## monoclinic BaGe3Se4 in Pm, As-on-Se substitution (site 4 of 4), substituted fraction x = 1/16
PBEsol results
remark: doubtful: the cells may differ in a second way, such as a distortion that only some of them made, so their differences needn't come from the stated change
average distance from the impurity site to the 3 nearest atoms: 2.635 Å
change in average atomic volume: -1.408 %